Simulation summary

According to r²SCAN+rVV10, CaMgSn2Se4 in P2/m has a quadrupole coupling size (Mg) of 0.510 MHz and a highest NQR line (Mg) of 0.138 MHz.

At the r2SCAN meta-GGA level, Ba2Ag4GaSn3 in P-4m2, #115 shows a quadrupole coupling size (Ga) of 17.4 MHz and a highest NQR line (Ga) of 8.68 MHz.

At the r2SCAN meta-GGA level, ZnBeSe2 in Pmc21, #26 shows a quadrupole coupling size (Be) of 0.075 MHz and a highest NQR line (Be) of 0.041 MHz.

At the r2SCAN meta-GGA level, LaNiAgSn2 in P4/nmm, #129 shows a quadrupole coupling size (Ni) of 5.57 MHz, a highest NQR line (Ni) of 2.79 MHz, a field gradient Vzz (Ag) of -3.74 ×10²¹ V/m² and a field gradient's asymmetry (Ag) of 0.00.

According to r2SCAN meta-GGA, CaAlTaO5 in C2/c has a quadrupole coupling size (Al) of 3.12 MHz, a highest NQR line (Al) of 0.855 MHz, a field gradient Vzz (Ta) of 12.4 ×10²¹ V/m², a field gradient's asymmetry (Ta) of 0.14, a quadrupole coupling size (Ta) of 948 MHz and a highest NQR line (Ta) of 203 MHz.

At the r2SCAN meta-GGA level, La2CuZnSi2 in P-6m2, #187 shows a quadrupole coupling size (Cu) of 43.6 MHz, a highest NQR line (Cu) of 21.8 MHz, a field gradient Vzz (Zn) of 4.88 ×10²¹ V/m², a field gradient's asymmetry (Zn) of 0.00, a quadrupole coupling size (Zn) of 14.4 MHz and a highest NQR line (Zn) of 4.32 MHz.

At the r2SCAN meta-GGA level, Ca2Ir3GaGe4 in P-4m2 shows a quadrupole coupling size (Ga) of 7.84 MHz and a highest NQR line (Ga) of 3.92 MHz.

At the r2SCAN meta-GGA level, SrSc2In9 in P4/mmm, #123 shows a quadrupole coupling size (Sc) of 4.13 MHz and a highest NQR line (Sc) of 0.885 MHz.

At the r²SCAN+rVV10 level, C12HNF10 in C2, #5 shows a quadrupole coupling size (N) of 5.65 MHz and a highest NQR line (N) of 4.57 MHz.

According to r2SCAN meta-GGA, MgNiZn in Imma has a quadrupole coupling size (Ni) of 19.6 MHz, a highest NQR line (Ni) of 9.79 MHz, a field gradient Vzz (Zn) of -7.97 ×10²¹ V/m², a field gradient's asymmetry (Zn) of 0.61, a quadrupole coupling size (Zn) of 23.5 MHz and a highest NQR line (Zn) of 6.64 MHz.

At the r2SCAN meta-GGA level, Hf5Al3N in P63/mcm, #193 shows a quadrupole coupling size (N) of 0.702 MHz and a highest NQR line (N) of 0.527 MHz.

At the r2SCAN meta-GGA level, Rh6Sn3B2Bi2 in P-62m shows a quadrupole coupling size (Bi) of 384 MHz and a highest NQR line (Bi) of 64.0 MHz.

At the r2SCAN meta-GGA level, Sc2Ni2Zn3 in C2/m, #12 shows a quadrupole coupling size (Ni) of 8.33 MHz and a highest NQR line (Ni) of 4.76 MHz.

According to r2SCAN meta-GGA, SrZnAs2O7 in P21/c has a quadrupole coupling size (Zn) of 16.7 MHz and a highest NQR line (Zn) of 4.62 MHz.

According to r2SCAN meta-GGA, Ca2Pt2In in Immm, #71 has a quadrupole coupling size (In) of 432 MHz and a highest NQR line (In) of 71.2 MHz.

At the r2SCAN meta-GGA level, HfZrRh6 in P4/mmm, #123 shows a quadrupole coupling size (Zr) of 2.38 MHz and a highest NQR line (Zr) of 0.713 MHz.

According to r²SCAN+U, Sr2NbWO6 in Fm-3m, #225 has a quadrupole coupling size (O) of 1.21 MHz and a highest NQR line (O) of 0.359 MHz.

According to r²SCAN+rVV10, LaY2ScS6 in R3, #146 has a quadrupole coupling size (Sc) of 0.723 MHz and a highest NQR line (Sc) of 0.155 MHz.

According to r2SCAN meta-GGA, CsZn2HP2O8 in Cmce, #64 has a quadrupole coupling size (Zn) of 4.51 MHz, a highest NQR line (Zn) of 1.32 MHz, a field gradient Vzz (H) of 0.42 ×10²¹ V/m², a field gradient's asymmetry (H) of 0.61, a quadrupole coupling size (H) of 0.029 MHz and a highest NQR line (H) of 0.026 MHz.

According to r2SCAN meta-GGA, Sr2CaMg3Sn4 in P-4m2, #115 has a quadrupole coupling size (Ca) of 0.877 MHz and a highest NQR line (Ca) of 0.188 MHz.

At the r2SCAN meta-GGA level, SrMgSbF in P4/nmm, #129 shows a quadrupole coupling size (Mg) of 0.030 MHz, a highest NQR line (Mg) of 0.009 MHz, a field gradient Vzz (Sb) of 1.81 ×10²¹ V/m², a field gradient's asymmetry (Sb) of 0.00, a quadrupole coupling size (Sb) of 23.8 MHz and a highest NQR line (Sb) of 7.13 MHz.

According to r2SCAN meta-GGA, VNiZn2 in P4mm has a quadrupole coupling size (Ni) of 1.97 MHz and a highest NQR line (Ni) of 0.985 MHz.

At the r2SCAN meta-GGA level, CaSc2Cu4Si4 in Immm, #71 shows a quadrupole coupling size (Sc) of 11.3 MHz, a highest NQR line (Sc) of 2.41 MHz, a field gradient Vzz (Cu) of -1.51 ×10²¹ V/m², a field gradient's asymmetry (Cu) of 0.67, a quadrupole coupling size (Cu) of 8.04 MHz and a highest NQR line (Cu) of 4.31 MHz.

At the r²SCAN+rVV10 level, Rb2Sc2Sb2S in I4/mmm, #139 shows a quadrupole coupling size (Sc) of 19.7 MHz, a highest NQR line (Sc) of 3.86 MHz, a field gradient Vzz (Sb) of -2.98 ×10²¹ V/m², a field gradient's asymmetry (Sb) of 0.00, a quadrupole coupling size (Sb) of 39.1 MHz and a highest NQR line (Sb) of 11.7 MHz.